According to Boltzmann equation in r2SCAN+D4, GeSe (germanium monoselenide) [Cmcm] has a relative coherence contribution to the lattice thermal conductivity at 300 K (BTE, r2SCAN) of 1.40 % and a mean relative phonon linewidth at 300 K (BTE, r2SCAN) of 1.66 %.
At the Boltzmann equation in r2SCAN+rVV10 level, ordered Mg0.5Hg0.25Zn0.25Te [I-42m] shows a relative coherence contribution to the lattice thermal conductivity at 300 K (BTE, r2SCAN) of 3.93 %, a ratio of largest to smallest principal lattice thermal conductivity at 300 K from the phonon Boltzmann equation at the r²SCAN level of 1.28, a lattice thermal conductivity along the least conductive direction at 300 K (BTE, r2SCAN) of 1.62 W/m-K, a mean relative phonon linewidth at 300 K (BTE, r2SCAN) of 1.86 %, an average lattice thermal conductivity at 300 K from the Boltzmann transport equation with r2SCAN of 1.93 W/m-K and an orientationally averaged lattice contribution to the thermal conductivity for a crystallite size of 50 nm at 300 K (vdW-corrected r2SCAN) of 1 W/m-K.
At the Boltzmann equation in r2SCAN+rVV10 level, wurtzite-derived Mg2PN3 shows a relative coherence contribution to the lattice thermal conductivity at 300 K (BTE, r2SCAN) of 1.41 %, a ratio of largest to smallest principal lattice thermal conductivity at 300 K from the phonon Boltzmann equation at the r²SCAN level of 1.41, a lattice thermal conductivity along the least conductive direction at 300 K (BTE, r2SCAN) of 22.89 W/m-K, a mean relative phonon linewidth at 300 K (BTE, r2SCAN) of 0.90 % and an average lattice thermal conductivity at 300 K from the Boltzmann transport equation with r2SCAN of 28.15 W/m-K.
According to Boltzmann equation in r2SCAN, AlLa3O6 [Cmc21] has a relative coherence contribution to the lattice thermal conductivity at 300 K (BTE, r2SCAN) of 12.46 %, a ratio of largest to smallest principal lattice thermal conductivity at 300 K from the phonon Boltzmann equation at the r²SCAN level of 1.79, a κ_lat along the lowest-conductivity axis (T = 300 K, r²SCAN) of 2.29 W/m-K, a mean relative phonon linewidth at 300 K (BTE, r2SCAN) of 2.52 % and an average lattice thermal conductivity at 300 K from the Boltzmann transport equation with r2SCAN of 3.10 W/m-K.
According to Boltzmann equation in r2SCAN, GaAsO4 (gallium orthoarsenate) [C2221] has a relative coherence contribution to the lattice thermal conductivity at 300 K (BTE, r2SCAN) of 7.91 %, a ratio of largest to smallest principal lattice thermal conductivity at 300 K from the phonon Boltzmann equation at the r²SCAN level of 1.71, a lattice thermal conductivity along the least conductive direction at 300 K (BTE, r2SCAN) of 3.27 W/m-K, a mean relative phonon linewidth at 300 K (BTE, r2SCAN) of 2.70 %, an average lattice thermal conductivity at 300 K from the Boltzmann transport equation with r2SCAN of 4.10 W/m-K and a r2SCAN orientationally averaged lattice thermal conductivity κ_lat for 20 nm grains at 300 K of 1.99 W/m-K.
According to Boltzmann equation in r2SCAN+rVV10, Ga4GeSb2Se [I-42m] has a relative coherence contribution to the lattice thermal conductivity at 300 K (BTE, r2SCAN) of 1.18 %, a ratio of largest to smallest principal lattice thermal conductivity at 300 K from the phonon Boltzmann equation at the r²SCAN level of 1.07, a lattice thermal conductivity along the least conductive direction at 300 K (BTE, r2SCAN) of 9.41 W/m-K, a mean fractional phonon linewidth ⟨Γ/ω⟩ at T = 300 K from vdW-corrected r²SCAN of 0.9 % and an average lattice thermal conductivity at 300 K from the Boltzmann transport equation with r2SCAN of 9.86 W/m-K.
According to Boltzmann equation in r2SCAN, 1:2 ordered perovskite barium zinc tantalate has a relative coherence contribution to the lattice thermal conductivity at 300 K (BTE, r2SCAN) of 9.97 %, a ratio of largest to smallest principal lattice thermal conductivity at 300 K from the phonon Boltzmann equation at the r²SCAN level of 1.21, a lattice thermal conductivity along the least conductive direction at 300 K (BTE, r2SCAN) of 4.16 W/m-K, a mean relative phonon linewidth at 300 K (BTE, r2SCAN) of 1.91 % and a r2SCAN direction-averaged lattice thermal conductivity κL at 300 K of 4.74 W/m-K. In experiments on Ba3ZnTa2O9 (P-3m1), the thermal conductivity is 3.9 W/(m K) (complex perovskite, ceramic).
According to Boltzmann equation in r2SCAN, MoTiN2 [Pmmn] has a relative coherence contribution to the lattice thermal conductivity at 300 K (BTE, r2SCAN) of 0.00 % and a mean relative phonon linewidth at 300 K (BTE, r2SCAN) of 0.30 %.
At the Boltzmann equation in r2SCAN level, sulvanite copper tantalum telluride shows a relative coherence contribution to the lattice thermal conductivity at 300 K (BTE, r2SCAN) of 0.99 %, a ratio of largest to smallest principal lattice thermal conductivity at 300 K from the phonon Boltzmann equation at the r²SCAN level of 1.00, a lattice thermal conductivity along the least conductive direction at 300 K (BTE, r2SCAN) of 4.38 W/m-K, a mean relative phonon linewidth at 300 K (BTE, r2SCAN) of 1.30 %, an average lattice thermal conductivity at 300 K from the Boltzmann transport equation with r2SCAN of 4.38 W/m-K and a r2SCAN orientationally averaged lattice thermal conductivity κ_lat for 20 nm grains at 300 K of 1.2 W/m-K.
According to Boltzmann equation in r2SCAN, Hf2Na6O7 [P-1] has a relative coherence contribution to the lattice thermal conductivity at 300 K (BTE, r2SCAN) of 7.86 %, a ratio of largest to smallest principal lattice thermal conductivity at 300 K from the phonon Boltzmann equation at the r²SCAN level of 1.54, a κ_lat along the lowest-conductivity axis (T = 300 K, r²SCAN) of 3.33 W/m-K, a mean relative phonon linewidth at 300 K (BTE, r2SCAN) of 2.05 % and an average lattice thermal conductivity at 300 K from the Boltzmann transport equation with r2SCAN of 4.40 W/m-K.
At the Boltzmann equation in r2SCAN+rVV10 level, ordered ZnTe0.8S0.2 [Imm2] shows a relative coherence contribution to the lattice thermal conductivity at 300 K (BTE, r2SCAN) of 1.27 %, a ratio of the largest to the smallest principal lattice thermal conductivity at 300 K in r2SCAN with van der Waals interactions of 1.28, a lattice thermal conductivity along the least conductive direction at 300 K (dispersion-corrected r2SCAN) of 7.91 W/m-K, a mean fractional phonon linewidth ⟨Γ/ω⟩ at T = 300 K from vdW-corrected r²SCAN of 1.3 % and an average lattice thermal conductivity at 300 K from the Boltzmann transport equation with r2SCAN of 9.02 W/m-K.
At the Boltzmann equation in r2SCAN+rVV10 level, CdCu2SiTe2Se2 [Fmm2] shows a relative coherence contribution to the lattice thermal conductivity at 300 K (BTE, r2SCAN) of 3.00 %, a ratio of largest to smallest principal lattice thermal conductivity at 300 K from the phonon Boltzmann equation at the r²SCAN level of 1.23, a lattice thermal conductivity along the least conductive direction at 300 K (BTE, r2SCAN) of 2.79 W/m-K, a mean relative phonon linewidth at 300 K (BTE, r2SCAN) of 2.80 % and a direction-averaged lattice thermal conductivity κL at 300 K from dispersion-corrected r2SCAN of 3.19 W/m-K.